Within r2SCAN+rVV10, orthorhombic KTm2Ag3Se5 (Cmcm, #63) is found to have a B0 of 47 GPa. Within r2SCAN+U, orthorhombic MgV4O10 (Amm2, #38) is found to have a B0 of 80 GPa. Within r²SCAN, tetragonal Mn2VGe (I4/mmm, #139) is found to have a B0 of 86 GPa. Within r²SCAN, monoclinic Mg2GaSbN4 (Pc, #7) is found to have a B0 of 142 GPa. Within r²SCAN, rhombohedral silver chromium disulfide (AgCrS2) (R3m, #160) is found to have a B0 of 84 GPa. tetragonal TaVO4 (I4_1md, #109) was studied in r²SCAN, where its B0 equals 232 GPa. tetragonal Th2Cu2Sn (P4/mbm, #127) was studied in r2SCAN+rVV10, where its B0 equals 95 GPa. half-Heusler ZrNiBi was studied in r²SCAN, where its B0 equals 115 GPa. monoclinic WO(PO4) (P2_1, #4) was studied in r2SCAN+U+rVV10, where its B0 equals 61 GPa. Within r²SCAN, rhombohedral Ca2BiInO6 (R3, #146) is found to have a B0 of 131 GPa. Within r²SCAN, tetragonal Cu2ZnCl4 (I-42m, #121) is found to have a B0 of 26 GPa. Within r²SCAN, trigonal Ti3Ta2C4 (P-3m1, #164) is found to have a B0 of 260 GPa.